According to r2SCAN+rVV10, HBr on a GaN(10-10) slab terminated by one NH2 per top Ga atom and one H per top N atom (undissociated, 1.01 molecules/nm²) (remark: at best metastable, as a reacted form is lower in r2SCAN+rVV10) has a shortest nonbonded distance from adsorbate Br to surface N of 3.10 Å and a largest change in Br-H bond length on adsorption of 0.011 Å.